{"compound": "Σ3 (111)[1-10] symmetric tilt grain boundary of CsCl-structured RuAl with substitutional Mo on Ru sites", "system": "1.62 solute atoms per nm²", "method": "RPBE", "remark": "not checked against measurements", "segregation energy from the same sort of site in bulk RuAl (negative if bound) (most stable site) [eV]": -0.75}